Crystal; Theory; Remark; Neutral formation energy from hcp Zn and solid Se [eV]
free-standing 2H-WSe₂ monolayer with Zn at the Se site; HSE06; not checked against measurements; 3.59